DFT results

HSE06 hybrid DFT gives the (10-10) surface of La3Rh2AgIn3 (space group P-62m, #189) (6.5 Å thick layer) (remark: doubtful) a N(E) within ~0.2 eV of E_F of 0.528 states/eV per atom.
r2SCAN+rVV10 predicts that the (110) surface of W3Mo2Ni (space group Amm2) (7.8 Å film) has a N(E) within ~0.2 eV of E_F of 0.877 states/eV per atom.
GGA-PBEsol gives the (110) surface of MgHf2Ir3 (space group P4/mmm, #123) (8.9 Å thick layer) (remark: doubtful) a N(E) within ~0.2 eV of E_F of 0.482 states/eV per atom.
r2SCAN+D3(BJ) gives the (110) surface of TaWN2 (space group Cmc21, #36) (12.2 Å thick layer) a N(E) within ~0.2 eV of E_F of 0.372 states/eV per atom.
TASK gives Mg3AgCu2 (space group P4/mmm, #123) a N(E) within ~0.2 eV of E_F of 0.286 states/eV per atom.
r2SCAN meta-GGA gives a (10-10)-oriented film of Sc3NiAl3Si2 (about 11 Å thick, orientation given in the ordered crystal's axes, with yttrium in place of the outermost scandium) a N(E) within ~0.2 eV of E_F of 0.266 states/eV per atom.
r2SCAN meta-GGA predicts that the (110) surface of MgNb2Ir3 (space group P4/mmm, #123) (6.2 Å thick layer) has a N(E) within ~0.2 eV of E_F of 0.649 states/eV per atom.
GGA-PBEsol gives the (010) surface of Ca2Pd2Bi (space group C2/c, #15) (11.3 Å thick layer) a N(E) within ~0.2 eV of E_F of 0.442 states/eV per atom.
r2SCAN meta-GGA gives the (110) surface of Sr2MgAu (space group P4/mmm) (16.1 Å film) a N(E) within ~0.2 eV of E_F of 0.773 states/eV per atom.
r2SCAN+SOC predicts that the (110) surface of La3Pd2Au3 (space group Cmcm) (7.7 Å film) has a N(E) within ~0.2 eV of E_F of 0.614 states/eV per atom.
MS1 gives a (10-10)-oriented film of TiCu2 (thickness ~7 Å, Ag replacing the outermost Cu atoms) a N(E) within ~0.2 eV of E_F of 0.922 states/eV per atom.
MS-PBEl gives In3AlP4 (space group R-3m, #166) a N(E) within ~0.2 eV of E_F of 0.461 states/eV per atom.
HSE06 hybrid DFT predicts that the (100) surface of V7Si (space group I4/mmm) (6.3 Å film) has a N(E) within ~0.2 eV of E_F of 0.963 states/eV per atom.
r2SCAN meta-GGA predicts that LaRuFeP2 (space group I-4m2, #119) has a N(E) within ~0.2 eV of E_F of 0.627 states/eV per atom.
DFT-LDA gives AgCu5Zn4 (space group P4/mmm, #123) a N(E) within ~0.2 eV of E_F of 0.261 states/eV per atom.
HSE06 hybrid DFT gives the (001) surface of Y3Zn2Si4 (space group C2/m, #12) (15.7 Å thick layer) a N(E) within ~0.2 eV of E_F of 0.290 states/eV per atom.
GAM predicts that the (001) surface of FePd3Cu (space group Cmcm) (3.9 Å film) has a N(E) within ~0.2 eV of E_F of 1.001 states/eV per atom, a spin polarization P close to the Fermi level of -62.31 % and a highest spin magnetic moment among all atomic sites of 3.409 μB.
GGA-PBEsol gives the (100) surface of Nb3Al2 (space group P4/mbm, #127) (17.4 Å thick layer) a N(E) within ~0.2 eV of E_F of 0.636 states/eV per atom.
DFT-LDA predicts that the (11-20) surface of CrV2MoN4 (space group P3m1) (6.8 Å film) has a N(E) within ~0.2 eV of E_F of 0.679 states/eV per atom.
WC gives a (11-20) film of Sc2SnN (about 10 Å thick (on the ordered crystal's own axes), with Lu for the outermost Sc) a N(E) within ~0.2 eV of E_F of 0.437 states/eV per atom.
r2SCAN meta-GGA predicts that the (001) surface of VCr2 (space group I4/mmm) (4.3 Å film) (remark: doubtful) has a N(E) within ~0.2 eV of E_F of 0.906 states/eV per atom, a spin polarization P close to the Fermi level of -37.05 % and a highest spin magnetic moment among all atomic sites of 3.662 μB.
r2SCAN+SOC predicts that the (11-20) surface of CaPtAs (space group P-6m2, #187) (4.2 Å thick layer) has a N(E) within ~0.2 eV of E_F of 0.477 states/eV per atom.
GGA-PBEsol predicts that the (100) surface of NbNiSi2 (space group P4/nmm, #129) (5.3 Å thick layer) has a N(E) within ~0.2 eV of E_F of 0.855 states/eV per atom and a highest spin magnetic moment among all atomic sites of 0.000 μB.
optPBE-vdW gives the (100) surface of Ba7GaBi2O2 (space group I4/mmm, #139) (7.9 Å thick layer) a N(E) within ~0.2 eV of E_F of 0.792 states/eV per atom.